DFT results

Compound & Symmetry & System & Theory & Remark & Electron effective mass [electron masses] \\
\hline
CdZnMg$_2$TeSe$_3$ & No. 8 & - & r2SCAN & - & 0.15 \\
LiNbRhIn & F-43m & - & BLYP & doubtful & 0.27 \\
AuAg$_2$Na$_3$C$_6$ & No. 12 & - & rev-vdW-DF2 & - & 0.34 \\
PtSnTiSe$_6$ & No. 149 & - & HSE06 & - & 0.77 \\
cobaltic chloride & No. 12 & two-dimensional crystal, 3 layers & HSE06 & doubtful & 4.18 \\
BiSb$_3$V$_4$O$_{16}$ & No. 3 & - & r2SCAN & doubtful: two programs disagree under PBEsol & 1.48 \\
Ga$_5$Al$_3$N$_4$P$_4$ & No. 1 & - & PBEsol & doubtful: it relaxed to a cell whose proportions differ from the given one's by over 8% & 0.18 \\
RbGeVCl$_6$ & No. 149 & - & PBEsol & doubtful: the gap is so narrow that the bands may be inverted & 4.08 \\
InCuSrSe$_3$ & No. 11 & - & r²SCAN+D3(BJ)-ATM & - & 0.18 \\
BaCaZnAs2 & Cmc21 & - & PBEsol & - & 0.28 \\
silver tetrabromomercurate(II) & No. 82 & - & LDA & - & 0.18 \\
AlKSeTe & No. 24 & - & r2SCAN & - & 0.28 \\